Calculated properties

SrBiSbO$_6$(0001) slab (space group P312) by r²SCAN → ionization energy 5.27 eV
Ca4Al6O12S (space group I-43m) by TDDFT on the F centre (PBE0, in an embedded cluster) → mean energy of the F centre's absorption band by TDDFT 2.75 eV, photon energy of the lowest part of the F centre's band by TDDFT 2.75 eV, splitting of the F centre's band by TDDFT 0.00 eV
Ba$_3$Y$_2$O$_5$F$_2$(0 0 1) slab (space group I4/mmm) by r²SCAN → surface energy 0.40 J/m2
PaCN (space group C2/m) by r²SCAN → bulk modulus 176 GPa
MgAl$_2$Si$_2$O$_8$(1 2 0) slab (space group Cmce) by r²SCAN → ionization energy 6.69 eV
Ba3NTe (space group Imma), (013) surface by r²SCAN → work function 2.66 eV
RuTa$_4$Te$_4$ (space group Ibam) by r²SCAN (remark: the magnetic order is undecided) → net moment 0.04 μB/atom
SiC$_3$(1 0 2) slab (space group I$\bar{4}$2d) by band alignment in G0W0 (on r2SCAN's bands) (remark: a learned potential puts a cut that couldn't be used 0.67 J/m² lower) → ionisation energy by G0W0 at the most stable face 6.90 eV, electron affinity by G0W0 4.22 eV
Co$_5$Pt$_4$ (space group I4/mmm) by r²SCAN → largest atomic moment 2.17 μB, magnetisation 1.15 T, size of the spin polarisation at Fermi level 69 %, lead of parallel spins over the best other order 96 meV per magnetic atom
ordered Li$_2$Hf$_{0.5}$Ti$_{0.5}$O$_3$ (space group C2) by r2SCAN+U → density 5.10 g/cm³, energy above competing phases 21 meV/atom
Cs$_2$AgI$_3$ (space group Pnma) by r2SCAN+rVV10 → calculated band gap 3.16 eV
Nb$_2$S (space group C2/m) by r2SCAN+D4 → shear modulus 63 GPa, Young's modulus 164 GPa
RbCaAs (space group P4/nmm) by HSE06+D3 → calculated band gap 2.33 eV
Mg$_3$Sb$_2$O$_8$ (space group I$\bar{4}$2d) by r²SCAN → calculated band gap 2.91 eV
RbSeS (space group P$\bar{1}$) by r2SCAN+rVV10 → mean surface energy of the equilibrium shape 0.21 J/m², share of the equilibrium shape on its main form of face 28 %, flatness of the equilibrium shape 1.01, elongation of the equilibrium shape 1.3, sphericity of the equilibrium shape 0.90, formation energy of a 5 nm particle -0.728 eV per atom
Nb18N19 (space group P-4m2) by r²SCAN → volume 10.8 Å³/atom
LiNiSn (space group F$\bar{4}$3m) by r²SCAN → energy of formation -0.13 eV/atom
YIrZn (space group Cmcm) by r²SCAN → energy of formation -0.73 eV/atom
KMg16Zn15Te31I (space group Cm) by HSEsol → net moment 0.00 μB/atom
ScTi$_5$N$_4$(1 1 $\bar{2}$) slab (space group C2/m) by r²SCAN → work function 3.25 eV
HfGe$_2$MoTe$_3$O$_2$F$_{16}$ (space group C2) by r²SCAN → electronic permittivity by r2SCAN 3.18
Pd$_2$(SeO$_3$)(TeO$_3$) (space group Pm) by r2SCAN+rVV10 → net moment 0.00 μB/atom
ordered Ga$_{0.5}$Al$_{0.5}$AsO$_4$ (space group P$\bar{1}$) by r2SCAN+rVV10 → density-of-states mass of the electrons 0.36 mₑ, density-of-states mass of the holes 1.43 mₑ, electrons' least distance to the next band, among the states near their edge 3.26 eV, electron mass in the lightest direction 0.31 mₑ, electron mass in the heaviest direction 0.45 mₑ, distance from the electrons' edge to the other spin's 0.00 eV
MnSi (manganese monosilicide) (space group Pnma), (1 0 1) facet by r²SCAN → work function 4.79 eV